Simulation summary

At the DFT (LDA) level, monoclinic LuO8ScTa2 (Cm) (remark: doubtful: it includes the strain energy of another functional's geometry) shows a formation energy of -3.50 eV per atom.

According to DFT-PBE, monoclinic C4NNb4 (Cm) has a formation energy of -0.30 eV per atom.

According to DFT-PBE, monoclinic NbO10TaV2 (Pm) has a formation energy of -2.45 eV per atom.

According to DFT-PBEsol, Zr2TaC3 (I4/mmm) has a formation energy of -0.86 eV per atom.

According to rev-vdW-DF2, a freestanding sheet of monoclinic MoSe4Ta (Cm) (1L nanosheet) has a formation energy of -0.65 eV per atom.

According to DFT (r2SCAN), monoclinic Al5Ga (C2/m) (remark: doubtful: it includes the strain energy of another functional's geometry) has a formation energy of 0.03 eV per atom.

According to DFT-PBEsol, orthorhombic As2Ga3InN2 (Fmm2) has a formation energy of -0.09 eV per atom.

According to PET-OMat-S (machine-learned potential), monoclinic Ag4BrCl4Cs2I (Pm) has a formation energy of -1.06 eV per atom.

According to PBE+D3(BJ), a freestanding sheet of hexagonal InS (P6_3/mmc) (1L nanosheet) has a formation energy of -0.55 eV per atom.

At the DFT-PBE level, Ni3Ag3Al2 (Pmm2) shows a formation energy of -0.10 eV per atom.

According to DFT-PBE, tetragonal LuNaSSe (I4_1md) has a formation energy of -1.68 eV per atom.

According to PET-OMat-S+D3(BJ) (machine-learned potential), monoclinic S3Sb2 (C2/m) has a formation energy of -0.34 eV per atom. In the lab, S3Sb2 (Pnma) shows a formation enthalpy of -36 kcal/mol (298 K).

According to DFT (LDA), trigonal CdSe6Zn5 (P3m1) has a formation energy of -0.63 eV per atom.

According to DFT (LDA), a freestanding sheet of Nb2STe3 (remark: doubtful: it includes the strain energy of another functional's geometry) has a formation energy of -0.55 eV per atom.

According to PET-MAD-S 1.6 (machine-learned potential), Ti2Nb2CN3 (I4/mmm) has a formation energy of -1.42 eV per atom.

At the r2SCAN+D3(BJ)-ATM level, monoclinic AsF2H8P (Cm) (remark: doubtful: it includes the strain energy of another functional's geometry) shows a formation energy of -0.48 eV per atom.